Calculated properties

At the DFT-HSE06 level, an Ir-for-Hf substitution (Ir_Hf) in monoclinic HfO₂ in P2₁/c (charge -2, spin 1/2, about C1 symmetry, nucleus: Ir with 4 O at 1.93 to 2.08 Å and 1 Hf at 2.85 Å, part of the defect and with the most spin) (remark: transition-metal guests' couplings missed their lab check; this charge is never the stable one; much of the isotropic part may be the PAW potential's error; the PAW potential made test molecules' isotropic parts too large; the orbital term is left out, and may be large; the isotropic part lacks core polarization; in a test radical the isotropic part was over 25% off the all-electron value) shows an iridium-193 hyperfine tensor eigenvalue closest to zero of -14.3 MHz, a principal ¹⁹³Ir hyperfine coupling constant (second largest in magnitude) of -18.2 MHz and a largest-magnitude principal value of the ¹⁹³Ir hyperfine tensor of -83.9 MHz.